r2SCAN run on Ag2 O3 in Fdd2, orthorhombic, substitutional chromium impurity at the silver site, on 1 of 12 sublattice sites (remark: doubtful) finished: b-axis lattice constant = 13.02 Å, average distance from the impurity site to the 4 nearest atoms = 1.804 Å
r2SCAN run on Fe1 Hf2 Zr1 in Cmc21, orthorhombic (remark: doubtful) finished: b-axis lattice constant = 10.82 Å